Computed values

r²SCAN predicts that Ge2C (P42/ncm) has a volume of 15.8 Å³ per atom.
r²SCAN predicts that Ag₂PbSeI₂ (R3m, no. 160) has a volume of 33.2 Å³ per atom.
r2SCAN+rVV10 predicts that CaAuSi (P6₃/mmc, no. 194) has a volume of 21.6 Å³ per atom.
r2SCAN+rVV10 gives Sb₂O₂ICl (Cm, no. 8) a volume of 22.8 Å³ per atom.